Simulation summary

We ran r2SCAN+U on Fe$_{3}$Li$_{5}$Mn$_{2}$O$_{10}$ (C2/c, no. 15) and found that its ρ is 4.37 g cm⁻³ and its energy relative to competing phases is 16 meV per atom.
We ran r²SCAN on a V$_\text{S}^{0}$ center in Ga$_{2}$S$_{2}$Te (I4$_{1}$md, no. 109) and found that its change in total cell magnetization due to one vacancy is 0.00 μB.
We ran r²SCAN on the (010) surface of Hf2Pd2Au (Cmcm) and found that its vacuum work function is 4.3 eV.
When Ni on Ti's site in tetragonal BaTiO3 (P4mm) is calculated with r2SCAN, against HSE06's band edges, the energy of the defect's acceptor level (E$_{VBM}$ = 0) is 0.97 eV and the deepest defect level measured from the nearest band edge is 0.97 eV.
We ran r²SCAN on Cu2ZnSiS4 (Pc) and found that its rigidity modulus is 39 GPa and its E-modulus is 101 GPa.
When BiMg$_{2}$Na$_{3}$O$_{6}$ (C2/m, no. 12) is calculated with r²SCAN, the formation energy is -2.0 eV atom⁻¹.
We ran r²SCAN on a (0 1 0)-oriented AlGeTi surface (Cmcm, no. 63) and found that its vacuum work function is 4.1 eV.
We ran r2SCAN+rVV10 on a (0 1 0)-oriented Li$_{2}$MgSe$_{4}$Si surface (Pmn2$_{1}$, no. 31) and found that its ionisation energy I at the semilocal level is 5.91 eV and its electron affinity (semilocal DFT) is 2.90 eV.
We ran r2SCAN+rVV10 on Ca2MgCu2 (P4/mbm) and found that its magnetic moment is 0.0 μB per atom.
We ran r²SCAN on a (2 1 0)-oriented HfMoSi surface (Pnma, no. 62) and found that its ΔE$_{ads}$(H$_{2}$O) at the r²SCAN level is -0.96 eV, its ΔE$_{ads}$(NH$_{3}$) at the r²SCAN level is -1.26 eV and its H$_{2}$O adsorption energy minus NH$_{3}$ adsorption energy with the r2SCAN meta-GGA functional is 0.295 eV.
We ran r2SCAN+rVV10 on AcGaO$_{3}$ (Pm$\bar{3}$m, no. 221) and found that its formation energy is -3.0 eV atom⁻¹.
When BaLaTe$_{3}$Zn (Pnma, no. 62) is calculated with r2SCAN+rVV10, the atomic volume is 33 Å3/atom.
We ran r2SCAN+rVV10 on Nb$_{2}$Te$_{3}$ (C2/m, no. 12) (non-spin-polarized) and found that its atomic volume is 25 Å3/atom.
We ran r²SCAN on NbCoSi (Pnma) and found that its formation energy is -0.7 eV atom⁻¹.
When AuMo$_{12}$O$_{48}$Sc$_{7}$ (P1, no. 1) is calculated with HSE, the calculated band-gap energy is 2.1 eV.
When RhTa (Pmma, no. 51) is calculated with r²SCAN, the charge-current spin polarization P$_{j}$ (majority spin positive) is 0.00 %, the smallest principal value of the plasma frequency tensor is 3.99 eV, the maximum directional plasma frequency ω$_{p}$,max is 6.03 eV, the product of bulk resistivity and electron mean free path is 8.9 10⁻¹⁶ Ω m², the best-axis ρλ product is 6.6 10⁻¹⁶ Ω m² and the ρ × λ (worst-case axis) is 13.8 10⁻¹⁶ Ω m².
We ran r²SCAN on AcMg$_{4}$Pd$_{2}$ (P4$_{2}$/mnm, no. 136) and found that its ρ is 5.78 g cm⁻³, its energy relative to competing phases is -13 meV per atom, its cohesive energy is 3.19 eV atom⁻¹ and its DOS(E$_{F}$) is 0.46 per eV per atom.
We ran r²SCAN on BGe$_{3}$Hf$_{5}$ (P6$_{3}$/mcm, no. 193) and found that its atomic volume is 17 Å3/atom.
When a (0 0 1)-oriented Br$_{2}$HfSe$_{2}$ surface (C2/m, no. 12) is calculated with r2SCAN+rVV10, the surface formation energy is 0.1 J m-2.
We ran RPBE on the (112) surface of TiRu4Al3 (I4/mmm) and found that its surface formation energy is 2.3 J m-2.
When Ba$_{8}$MoN$_{24}$W$_{7}$ (P1, no. 1) is calculated with HSE, the calculated band-gap energy is 2.2 eV.
We ran r²SCAN on the (100) surface of CaGdAl4 (F-43m) and found that its vacuum work function is 3.1 eV.
When a (0 0 1)-oriented MoNZr surface (P4/nmm, no. 129) is calculated with r²SCAN (remark: on (001), next to Zr), the r2SCAN E$_{act}$ for CO$_{2}$_ads dissociation is 1.42 eV, the CO$_{2}$ dissociation barrier starting from the gas-phase molecule at the r2SCAN level is 0.719 eV, the r2SCAN dissociative adsorption energy of CO$_{2}$ (adjacent fragments) is 0.36 eV and the r2SCAN transition-state energy for CO$_{2}$ dissociation is 0.72 eV.
When a V$_\text{O}^{0}$ center in O$_{5}$Sc$_{2}$Sr$_{2}$ (C2/m, no. 12) is calculated with r²SCAN, the change in total cell magnetization due to one vacancy is 0.00 μB.